Calculated properties

Calculations on WMnLaSrO$_{6}$ (No. 82) with r2SCAN+U (remark: has imaginary modes; without LO-TO splitting) yield an ω$_{max}$(Γ) of 803 cm^-1.
With DFT-r2SCAN, we obtain for ordered Mg$_{0.125}$Cd$_{0.875}$O (No. 156) (temperature: 300 K) a third- to second-order force ratio F$_{3}$/F$_{2}$ in percent at classical thermal displacements of 24 and a 100 × τ$_{4ph}$⁻¹/τ$_{total}$⁻¹ for heat-carrying modes of 18.